First-principles data

Crystal; Symmetry; Functional; Remark; Result
ScRu4Ga3; No. 47; r2SCAN meta-GGA; metallic, and in good metals electrons carry most of the heat; "bulk over shear modulus 2.13; longitudinal sound speed 5.78 km/s; transverse sound speed 3.10 km/s; mean sound speed 3.47 km/s; Debye temperature 427 K; minimum lattice thermal conductivity 1.1 W/(m K)"
Pt2CuIn4; No. 166; r2SCAN meta-GGA; -; computed band gap with spin-orbit coupling 0.00 eV